Simulation summary

With DFT-LDA, we obtain for Hf<sub>0.5</sub>Zr<sub>0.5</sub>O<sub>2</sub> in the polar orthorhombic Pca2_1 structure with La replacing 6.25% and Al replacing 6.25% of the cations, charge-balanced by vacancies on 3.12% of the O sites (cell and ions relaxed to zero stress, single Hf<sub>14</sub>Zr<sub>14</sub>La<sub>2</sub>Al<sub>2</sub>O<sub>62</sub> SQS cell, single-domain state, 1 along the long axis, 3 along P measured from the fluorite phase) (remark: not checked against measurements; the polar phase is strongly distorted) an elastic constant C11 of 298 GPa, an elastic constant C22 of 369 GPa, an elastic constant C33 of 374 GPa, an elastic constant C23 of 134 GPa, an elastic constant C13 of 124 GPa and an elastic constant C12 of 154 GPa. Calculations on a complex of an interstitial hydrogen atom and boron on the carbon site (H<sub>i</sub>–B<sub>C</sub>) in 3C-SiC (ground-state structure at each charge state q) with r²SCAN (remark: not checked against measurements) yield a lowest principal value of the elastic dipole (positive if it expands the crystal) (charge +1, Fermi level at the valence band top) of 4.2 eV, a middle principal value of the elastic dipole (positive if it expands the crystal) (charge +1, Fermi level at the valence band top) of 8.1 eV and a highest principal value of the elastic dipole (positive if it expands the crystal) (charge +1, Fermi level at the valence band top) of 14.4 eV. With scalar-relativistic r2SCAN, we obtain for an isolated neutral Cl–Cl atom pair (putative electronic ground state) a highest occupied orbital energy (1.6 Å apart) of -6.42 eV, a highest occupied orbital energy (1.8 Å apart) of -7.10 eV and a highest occupied orbital energy (2 Å apart) of -7.62 eV. With rev-vdW-DF2, we obtain for decomposition of adsorbed CH<sub>2</sub>C(O)O to adsorbed CH<sub>2</sub> and adsorbed CO<sub>2</sub> on the Cu(111) surface (remark: this method missed its lab check) an activation barrier from the adsorbed reactant of 1.08 eV. With PBE0-D3(BJ)//ωB97X-D3(BJ), we obtain for the dissociative (e,2e) reaction of gas-phase CF<sub>3</sub>CH<sub>2</sub>CH<sub>3</sub> leading to neutral CF<sub>3</sub>CH<sub>2</sub>CH<sub>2</sub> and the H⁺ ion (parent molecule: 1,1,1-trifluoropropane) a thermochemical threshold energy at 0 K of 17.84 eV. Calculations on an ordered alloy with As on 1 of 8 Si sites in Si (Fd-3m) (neutral Si7As cell of symmetry P-43m, in tension along [111], other stresses relaxed) with r²SCAN (remark: not checked against measurements; earlier instabilities weren't tested) yield an ideal tensile strength (first peak of the true stress) of 14.9 GPa, an engineering tensile strain at the peak stress of 22.5 % and a change in the ideal tensile strength from the pure host's of -30.2 %. With r2SCAN on r2SCAN+rVV10 geometries, we obtain for a free-standing (100) film of 8 cation layers cut from tetragonal (P42/nmc) HfO2 (indexed on a 3.6 × 3.6 × 5.2 Å cell, at +1.5% biaxial strain, bare) (remark: not checked against measurements; the film left that phase as it relaxed, and what it became depends on the search) an excess energy per surface area (mean of both faces, relative to the equally strained crystal) of 1.347 J/m², an energy relative to the bulk monoclinic (P21/c) phase without strain of 553.0 meV per cation and a magnitude of the difference between its faces' vacuum levels of 0.00 eV. Calculations on the etch step HF(g) → F (on 1 Al) + H (on 1 O) (HF splitting its H-F bond, starting over Al and O) on bare alpha-Al<sub>2</sub>O<sub>3</sub>(0001) (simulation cell with a 1.37 nm² cross-section parallel to the surface) with HSE06-D3(BJ)//r2SCAN+rVV10 (remark: not checked against measurements) yield a reaction energy (from the separated reactants to the product) of -2.35 eV.